| crystal | system | functional | result |
|---|---|---|---|
| the fifth transition state in the aqueous cleavage of the Si-O bond of SiF3-OAl(OH)3⁻ (a cluster model of a silicate of Al) by water | 3 further explicit waters, in pure water, associative path; at this point: H transfer | B3LYP-D4/C-PCM | Si-O distance (bond to the leaving group) 1.875 Å; magnitude of the imaginary frequency 588 cm-1 |
| intermediate minimum on the reaction profile for Si–O scission by OH⁻ in the water-solvated SiO₂ model cluster Si(OSiH₃)(OH)₂-OSiH₃ | 6 further explicit waters, etchant at 1 mol/L, associative path; at this point: adduct | B3LYP-D4/C-PCM | Si-O distance (bond to the leaving group) 1.799 Å |
| second transition state in the aqueous cleavage of the Si-O bond of Si(OH)2-O in the ring Si(OH)2O(SiH2O)3 (a cluster model of SiO2) by HF with H3PO4 | 3 further explicit waters, etchant at 1 mol/L, its parts already together, associative path; at this point: Si-O breaks and H transfer | B3LYP-D4/C-PCM | Si-O distance (bond to the leaving group) 1.899 Å; magnitude of the imaginary frequency 610 cm-1 |
| the third intermediate in the aqueous cleavage of the Si-O bond of SiF3-OAl(OH)2(H2O) (a cluster model of a silicate of Al) by OH⁻ | 3 further explicit waters, etchant at 1 mol/L, associative path; at this point: adduct | B3LYP-D4/C-PCM | Si-O distance (bond to the leaving group) 1.707 Å |
| the second transition state in the aqueous cleavage of the Si-O bond of Si(OH)2-O in the ring Si(OH)2O(SiH2O)3 (a cluster model of SiO2) by HF with HCl | 3 further explicit waters, etchant at 1 mol/L, its parts already together, associative path; at this point: H transfer | B3LYP-D4/C-PCM | Si-O distance (bond to the leaving group) 1.859 Å; magnitude of the imaginary frequency 469 cm-1 |